[r2SCAN, of the electrons alone, at long wavelengths] orthorhombic AlAsIn₂Se₃ (space group P222₁): birefringence Δn = 0.092, real part of the refractive index = 2.775